HSE06 gives Cs2LiBiO3 [P213] a computed minimum direct energy gap of 4.22 eV, a computed electronic band gap Eg with SOC included of 4.11 eV, a ρ of 4.91 g/cc and an energy relative to the most stable decomposition products of 27 meV per atom.
HSE06 gives Ba3Al3N5 [#198] a computed minimum direct energy gap of 1.99 eV and a computed electronic band gap Eg with SOC included of 1.95 eV.
r2SCAN predicts that AgZn3 [P63/mmc] has a volume per atom of 14.8 Å³ per atom.
r2SCAN gives Nb2AlB6 [#191] a net magnetic moment μ of 0.00 μB/atom.
r2SCAN gives NbMo2C2(01-15) [#166] a γ_surf of 1.70 J m⁻².
r2SCAN+U gives MgV3O7 [#8] a volume per atom of 12.0 Å³ per atom.
r2SCAN predicts that TaW3 [#71] has a volume per atom of 16.3 Å³ per atom.
HSE06 predicts that LiBC (lithium borocarbide) [#160] has a computed bandgap of 2.21 eV.
r2SCAN predicts that V3ON(0001) [#148] has a γ_surf of 1.57 J m⁻².
HSE06 gives AlTa8IO25 [#82] a computed bandgap of 2.10 eV.
r2SCAN predicts that Ti3GeN2(10-10) [#194] has a γ_surf of 1.60 J m⁻².
r2SCAN predicts that K3LiTe [#187] has a room-temperature resistivity of 16.6 uOhm cm.
r2SCAN+U gives CuReO4 [Cmcm] a ρ of 6.20 g/cc and an energy relative to the most stable decomposition products of 10 meV per atom. As measured, CuReO4 (phase not stated) has a density of 5.7 g/cm³.
r2SCAN, for one domain at 0 K gives ScAlCTe [Pna21] a magnitude of the longitudinal piezoelectric coefficient d33 along c of 6.5 pC/N.
HSE06 predicts that zircon-type ZrSiO4 (temperature: 300) has a BTE-predicted c-direction phonon thermal conductivity κph at 300 K in HSE06 of 23.65 W m⁻¹ K⁻¹. Experiment gives it a thermal conductivity of 4.05 W/(m K) (zircon, single crystal, along c, 311 K, natural mineral, high vacuum apparatus).
Boltzmann transport at a constant relaxation time (r2SCAN's bands fitted to HSE06's, with spin-orbit coupling) gives Ca2RuPdH6 [#225] (temperature: 600, bands: hse06, doping: 21) a S (p-type, 10²¹ cm⁻³, 600 K, constant τ) of 144 μV/K, a hole transport effective mass at 600 K and a carrier density of 10²¹ cm⁻³ of 0.42 m_0, a Nv*K* (p = 10²¹ cm⁻³, T = 600 K) of 17.6, a p-type PF_max (600 K, τ = 10 fs) of 141.7 μW/(cm K²), a p-type PF_max (best axis, 600 K, τ = 10 fs) of 141.7 μW/(cm K²) and a p-type PF_best/PF_worst at 600 K and the optimal doping for the best axis of 1.0.